Relaxed structures from a DFT study of Hf on Al's site next to Mg on Al's site in Al2O3 (C2/m); on the Al site with 6 O at a mean 1.93 Å and the Al site with 6 O at a mean 1.93 Å

They can include metastable forms, forms that only their symmetry keeps from distorting, and reference structures, such as a clean host or a free molecule. Many lattices were held, and may come from another functional. Learned potentials proposed many of the starting structures, and made any amorphous part.

A supercell with the defect (74 Al, 1 Hf, 1 Mg and 114 O atoms, charge -1, net moment 1 μB), relaxed in HSE06:
190
Lattice="1.3533 11.64 -5.4554 -10.4556 5.82 -5.4297 3.1978 7.275 10.8979" pbc="T T T"
Al -8.41 17.429 -9.263
O -8.042 11.629 -7.567
O -8.019 14.543 -7.56
O -8.021 17.455 -7.55
Al -5.248 13.082 -7.075
Al -5.247 16.013 -7.071
O -4.307 11.625 -6.782
O -4.394 14.546 -6.815
Mg -2.453 14.517 -6.485
Al -8.358 10.18 -6.43
Al -8.344 13.088 -6.432
Al -8.336 16.003 -6.422
O -6.518 10.174 -5.813
O -0.574 11.559 -5.813
O -6.527 13.076 -5.806
O -6.52 16.022 -5.793
O -6.514 18.924 -5.792
O -8.486 8.717 -5.082
O -2.593 10.129 -5.081
O -8.487 11.644 -5.08
O -2.591 12.931 -5.052
O -8.491 14.563 -5.065
O -2.711 16.13 -5.033
Al -6.667 5.82 -4.454
Al -6.662 8.732 -4.457
Al -0.739 10.132 -4.461
Al -6.66 11.638 -4.457
Al -0.746 12.963 -4.495
Al -6.669 14.541 -4.454
Al -6.685 17.476 -4.438
Al -6.661 20.374 -4.425
O -4.833 8.731 -4.129
O 1.117 10.153 -4.132
O -4.841 11.624 -4.117
O 1.13 13.069 -4.104
O -4.838 14.515 -4.13
O -4.869 17.506 -4.112
Al -3.898 7.275 -3.838
Al -3.885 10.181 -3.844
Al -3.873 13.069 -3.845
Al -4.009 16.019 -3.828
O -6.997 4.376 -3.331
O -6.992 7.283 -3.319
O -1.048 8.699 -3.318
O -6.999 10.186 -3.318
O -1.018 11.539 -3.313
O -6.997 13.091 -3.312
O -6.961 16.002 -3.304
O -6.991 18.925 -3.291
O -6.963 21.828 -3.295
O -1.132 14.225 -3.244
O -3.416 4.502 -2.158
O -3.506 7.327 -2.137
O -9.338 8.722 -2.079
O -3.5 10.202 -2.133
O -3.525 13.095 -2.122
O -3.549 16.005 -2.136
O -3.507 18.916 -2.128
Al -0.675 2.89 -1.581
Al -0.683 5.832 -1.603
Al -6.595 7.289 -1.606
Al -0.645 8.743 -1.617
Al -6.59 10.197 -1.611
Al -0.639 11.66 -1.615
Al -6.589 13.098 -1.604
Al -0.674 14.584 -1.589
Al -6.585 16.007 -1.589
Al -0.666 17.437 -1.593
Al -6.573 18.919 -1.592
Al -6.562 21.821 -1.591
O 0.242 4.368 -1.291
O -5.663 5.837 -1.334
O 0.278 7.281 -1.324
O -5.661 8.747 -1.325
O 0.288 10.193 -1.31
O -5.654 11.645 -1.317
O 0.287 13.117 -1.285
O -5.656 14.55 -1.309
O 0.341 16.009 -1.265
O -5.65 17.461 -1.303
O -5.63 20.368 -1.308
Al -3.809 5.861 -1.011
Al -3.816 8.759 -0.999
Al -3.806 11.652 -0.997
Al 2.114 13.1 -0.981
Al -3.813 14.549 -0.993
Al -3.806 17.461 -0.993
Al -3.785 20.368 -0.996
O -1.964 5.955 -0.359
O -1.945 8.788 -0.378
O -1.951 11.665 -0.374
O -1.973 14.559 -0.351
O -1.974 17.449 -0.361
O -1.88 2.789 -0.288
O -7.853 10.195 -0.334
O -7.859 13.109 -0.338
O -3.968 7.353 0.35
O -3.949 10.216 0.361
O 1.957 11.653 0.379
O -3.953 13.101 0.372
O 1.973 14.558 0.391
O -3.96 16.002 0.371
O -3.951 18.904 0.365
O -3.932 21.811 0.363
Al -2.088 7.403 0.955
Al -2.1 10.242 0.983
Al -8.009 11.645 1.026
Al -2.115 13.116 0.994
Al -2.125 16.006 1
Al -2.12 18.902 0.986
Hf -2.18 4.354 1.227
O -0.225 7.302 1.328
O -6.177 8.742 1.34
O -0.256 10.214 1.323
O -6.168 11.642 1.334
O -0.273 13.114 1.336
O -6.172 14.55 1.337
O -0.281 16.006 1.332
O -6.174 17.455 1.34
O -0.292 18.894 1.3
O -6.156 20.36 1.334
O -0.133 4.375 1.417
Al 0.741 2.868 1.642
Al 0.748 5.871 1.648
Al -5.233 7.289 1.614
Al 0.685 8.765 1.622
Al -5.233 10.191 1.617
Al 0.668 11.666 1.623
Al -5.239 13.096 1.622
Al 0.67 14.563 1.621
Al -5.242 16.002 1.624
Al 0.662 17.46 1.621
Al -5.233 18.903 1.622
Al -5.207 21.803 1.626
O -2.396 8.822 2.121
O -2.416 11.669 2.131
O -2.437 14.555 2.138
O -2.444 17.45 2.132
O -2.446 20.349 2.108
O -2.446 6.147 2.199
O 1.08 8.747 3.329
O -4.83 10.182 3.322
O 1.073 11.643 3.328
O -4.827 13.089 3.325
O 1.064 14.542 3.329
O -4.849 16.005 3.331
O 1.057 17.417 3.325
O 1.128 20.214 3.252
O 1.119 5.846 3.355
Al -2.004 8.714 3.828
Al -2.014 11.631 3.838
Al -2.022 14.537 3.839
Al -2.03 17.445 3.835
O -1.079 10.18 4.137
O -6.972 11.63 4.141
O -1.082 13.087 4.127
O -6.973 14.533 4.139
O -1.095 15.991 4.13
O -1.063 7.268 4.157
Al 0.749 18.894 4.443
Al 0.798 4.373 4.482
Al 0.764 7.289 4.48
Al 0.758 10.19 4.471
Al -5.135 11.632 4.462
Al 0.759 13.091 4.466
Al -5.145 14.54 4.46
Al 0.751 15.99 4.466
O -3.304 8.72 5.072
O 2.59 10.191 5.095
O -3.305 11.63 5.081
O 2.595 13.093 5.086
O -3.314 14.543 5.082
O 2.604 15.976 5.085
O 0.621 5.831 5.849
O 0.609 8.734 5.821
O 0.604 11.641 5.822
O -5.292 13.083 5.82
O 0.602 14.535 5.823
Al 2.452 14.532 6.443
Al 2.439 8.73 6.46
Al -3.456 10.179 6.455
Al 2.437 11.634 6.461
O -1.615 10.184 6.799
O -1.639 13.101 6.758
Al -0.696 8.704 7.06
Al -0.685 11.656 7.08
O 2.162 7.268 7.581
O 2.143 10.182 7.597
O 2.157 13.096 7.579
Al 2.542 7.263 9.286
